fluorine-functionalized amorphous SiO$_{2}$ at a coverage of 4.1 F/nm², reaction F* + Hf(MeCp)2Me(OMe) → Me* + Hf(MeCp)2F(OMe) (Hf(MeCp)2Me(OMe) = methoxo(methyl)bis(methylcyclopentadienyl)hafnium), 1.45 nm² cell
functional: r²SCAN+rVV10
remark: this method missed its lab check on barriers; a lower path may exist; one patch of a glass that a learned potential made; the slab has a lower form
transition-state level, with the zero of energy at the separated reactants: 0.31 eV

clean ruthenium (0001) surface, reaction Ru(tmm)(CO)3 → C7H5O3Ru* + H* (by C-H scission; Ru(tmm)(CO)3 = tricarbonyl(trimethylenemethane)ruthenium) at a full inhibitor layer of acetone (bound by acetone → C3H5O* + ½ H2; 4.4 per nm²), less one molecule per cell,, 1.57 nm² cell
functional: r²SCAN+rVV10
remark: not checked against measurements; a lower path may exist; an unconfirmed saddle; the inhibitors move aside, over an unknown barrier
transition-state level, with the zero of energy at the separated reactants: 0.03 eV
E$_{TS}$ − E$_{IS}$, with the adsorbed state as initial state (IS): 0.71 eV
shift of the transition-state energy by the inhibitor, inhibited less uninhibited surface, each at its best site: 3.66 eV

bare TiN(100) surface, reaction [C4H9S]* + ZrCp(NMe2)3 → NMe2* + [C4H9S]Zr(C5H5)(NMe2)2 (ZrCp(NMe2)3 = (cyclopentadienyl)tris(dimethylamido)zirconium) at a full inhibitor layer of butanethiol (bound by BuSH → C4H9S* + ½ H2; 5.6 per nm²), less one molecule per cell,, 1.78 nm² cell
functional: rev-vdW-DF2//r²SCAN+rVV10
remark: not checked against measurements; from a constrained structure, not a true saddle; the reference layer relaxed to a lower form
transition-state level, with the zero of energy at the separated reactants: 4.37 eV

amorphous Si3N4 with 4.3 NH2 and 4.3 NH per nm², reaction [C6H5O]* + HfCl4 → Cl* + [C6H5O]HfCl3 at a full inhibitor layer of phenol (bound by phenol → C6H5O* + H*; 1.7 per nm²), 1.16 nm² cell
functional: ωB97M-V//r²SCAN+rVV10
remark: not checked against measurements; its edge-sharing tetrahedra may be unusually reactive; one patch of a glass that a learned potential made; the slab has a lower form
transition-state level, with the zero of energy at the separated reactants: -0.02 eV
E$_{TS}$ − E$_{IS}$, with the adsorbed state as initial state (IS): 2.08 eV
reaction energy from the separated reactants to the adsorbed products: -0.76 eV
ΔE, separated reactants → separated products: 0.51 eV

amorphous MoO$_{3}$ with an OH density of 4.1 nm⁻², as a model of native Mo oxide, reaction O-H* + Hf(NMe2)4 → O-Hf(NMe2)3* + HNMe2 (Hf(NMe2)4 = tetrakis(dimethylamido)hafnium) at a full inhibitor layer of 3-hexyne (bound by hexyne + H* → C6H11*; 2.7 per nm²), less one molecule per cell,, 1.46 nm² cell
functional: optB88-vdW//r²SCAN+rVV10
remark: not checked against measurements; a surface atom is drawn up, over an unknown barrier; from a constrained structure, not a true saddle; one patch of a glass that a learned potential made
transition-state level, with the zero of energy at the separated reactants: -1.51 eV

pristine Si–Co–Si trilayer-terminated CoSi$_{2}$(111), reaction MoF6 → MoF5* + F*, 1.10 nm² cell
functional: rev-vdW-DF2//r²SCAN+rVV10
remark: r2SCAN+rVV10 missed its lab check on barriers; a higher saddle may lie on the way; a lower path may exist; a structure isn't fully relaxed; other bonds change too; the saddle covers only part of the step; the saddle may be that of another motion
transition-state level, with the zero of energy at the separated reactants: -1.38 eV

bare W(110), reaction [C4H9S]* + MoOCl4 → Cl* + [C4H9S]MoOCl3* at a full inhibitor layer of butanethiol (bound by BuSH → C4H9S* + ½ H2; 6.1 per nm²), 1.48 nm² cell
functional: rev-vdW-DF2//r²SCAN+rVV10
remark: not checked against measurements; from a constrained structure, not a true saddle; the top may be a constrained point on the way into the layer
transition-state level, with the zero of energy at the separated reactants: 1.63 eV

clean molybdenum (110) surface, reaction MoO2Cl2 → MoO2Cl2* (between the inhibitors) at a full inhibitor layer of octylphosphonic acid (bound by OctPO3H2 → PC8H18O3* + ½ H2; 5.9 per nm²), less one molecule per cell,, 1.54 nm² cell
functional: r²SCAN+rVV10
remark: not checked against measurements; the reference layer relaxed to a lower form; the top may be a constrained point on the way into the layer
transition-state level, with the zero of energy at the separated reactants: 0.15 eV
E$_{TS}$ − E$_{IS}$, with the adsorbed state as initial state (IS): 1.02 eV

clean copper (111) surface, reaction Ru(PhEt)(Et-chd) → Ru(PhEt)* + Et-chd* (Ru(PhEt)(Et-chd) = (1-ethyl-1,4-cyclohexadiene)(ethylbenzene)ruthenium) at a full inhibitor layer of acetic acid (bound by AcOH → C2H3O2* + ½ H2; 6.7 per nm²), less one molecule per cell,, 1.48 nm² cell
functional: optB88-vdW//r²SCAN+rVV10
remark: not checked against measurements; a surface atom is drawn up, over an unknown barrier; from a constrained structure, not a true saddle; the inhibitors move aside, over an unknown barrier
transition-state level, with the zero of energy at the separated reactants: 1.98 eV
E$_{TS}$ − E$_{IS}$, with the adsorbed state as initial state (IS): 2.85 eV
shift of the transition-state energy by the inhibitor, inhibited less uninhibited surface, each at its best site: 2.16 eV

amorphous HfO2 with 6.7 OH per nm², reaction O-[C3H9Si]* + Y(MeCp)3 → O-Y(MeCp)2* + [C3H9Si]MeCp (Y(MeCp)3 = tris(methylcyclopentadienyl)yttrium) at a full inhibitor layer of (dimethylamino)trimethylsilane (bound by SiMe3(NMe2) + H* → SiC3H9* + C2H7N; 2.5 per nm²), less one molecule per cell,, 1.19 nm² cell
functional: rev-vdW-DF2//r²SCAN+rVV10
remark: not checked against measurements; a higher saddle may lie on the way; a spectator ligand has slipped on or left its metal; one patch of a glass that a learned potential made
transition-state level, with the zero of energy at the separated reactants: 2.58 eV
E$_{TS}$ − E$_{IS}$, with the adsorbed state as initial state (IS): 3.46 eV

wurtzite CoO(0001) with 5.7 bridging OH per nm² (a model of native cobalt oxide), reaction [C6H5N]H* + MoO2Cl2 → [C6H5N]MoOCl2(OH)* at a full inhibitor layer of aniline (bound by aniline + OH* → C6H6N* + H2O; 3.6 per nm²), 1.40 nm² cell
functional: r²SCAN+rVV10
remark: not checked against measurements; an unconfirmed saddle; its electronic state is in doubt
transition-state level, with the zero of energy at the separated reactants: 0.06 eV
E$_{TS}$ − E$_{IS}$, with the adsorbed state as initial state (IS): 2.01 eV

bare cubic TaN(100), distorted, reaction MoCl5 → MoCl4* + Cl* at a full inhibitor layer of (dimethylamino)trimethylsilane (bound by SiMe3(NMe2) → SiC5H14N* + ½ H2; 1.9 per nm²), less one molecule per cell,, 1.54 nm² cell
functional: r²SCAN+rVV10
remark: not checked against measurements; its electronic state is in doubt; the ideal slab's distortion is peculiar to this cell
transition-state level, with the zero of energy at the separated reactants: -7.06 eV
E$_{TS}$ − E$_{IS}$, with the adsorbed state as initial state (IS): 0.73 eV
shift of the transition-state energy by the inhibitor, inhibited less uninhibited surface, each at its best site: 0.33 eV
reaction energy from the separated reactants to the adsorbed products: -7.93 eV